Simulation summary

We ran ωB97M-V/SMD//B3LYP-D4 on the third transition state in the aqueous cleavage of the Si-Si bond of Si(OH)3-Si(SiH3)3 (a cluster model of silicon) by OH⁻ (3 further explicit waters, etchant at 1 mol/L, associative path; at this point: H transfer) and found that its intrinsic atomic orbital partial charge on the central silicon atom is 1.90 e and its IAO charge on the leaving Si is -0.32 e.
When the third transition state in the aqueous cleavage of the Si-Si bond of SiH3-SiH3 (a cluster model of silicon) by HF2⁻ (2 further explicit waters, etchant at 1 mol/L, associative path; at this point: Si-F forms and 3 H transfers) is calculated with ωB97M-V/SMD//B3LYP-D4, the intrinsic atomic orbital partial charge on the central silicon atom is 1.08 e, the IAO charge on the leaving Si is -0.29 e and the bond order (Wiberg) of the nascent Si–F bond is 0.20.